DFT results

macedonite (PbTiO$_{3}$), Li$_\text{Pb}$
functional: r2SCAN
Bader charge of the Li atom (defect charge -1): 0.91 e